First-principles data

[r²SCAN+rVV10] amorphous phase of GeSe2, one Kr atom, at one cell's bottleneck, in a ring of 10 Ge and 10 Se atoms, centred 2.55 Å from the nearest atom of the undisturbed glass, closest contact Kr to Se 3.10 Å, at the transition state (remark: a learned potential made the glass): highest harmonic vibrational wavenumber of the guest in the rigid glass = 110 cm-1, rigid-host harmonic frequency ω of guest mode 2 (in descending order of frequency) = 80 cm-1
[r²SCAN+rVV10] amorphous As2Se3, one CO2 molecule, at one cell's bottleneck, centred 1.16 Å from the nearest atom of the undisturbed glass, closest contact O to As 2.84 Å, at the transition state (remark: a learned potential made the glass): 7th highest harmonic eigenfrequency of the guest with the glass immobilised = 140 cm-1, 8th highest harmonic eigenfrequency of the guest with the glass immobilised = 70 cm-1